Calculated properties

K2UTiSe4 (P2/m) by r²SCAN+rVV10 shifted to the HSE06 gap => zero-frequency electronic refractive index 2.85, high-frequency dielectric constant ε∞ 8.11, refractive index at 589 nm 1.60, birefringence Δn at long wavelengths 0.891, Δn(589 nm) 1.458, energy at which direct absorption first reaches 1 per micrometre 1.19 eV
KCu₂TiCl₈ (P1̄) by r²SCAN+U+rVV10 shifted to the HSE06 gap => zero-frequency electronic refractive index 2.29, high-frequency dielectric constant ε∞ 5.23, refractive index at 589 nm 1.97, birefringence Δn at long wavelengths 0.563, Δn(589 nm) 0.473, energy at which direct absorption first reaches 1 per micrometre 0.93 eV